{"formula": "α-Ta5Si3", "sg": "I4/mcm", "xc": "r2SCAN", "remark": "+2.11 eV on another face", "E_ads(H) − E_ads(N) (r2SCAN) [eV]": 1.69}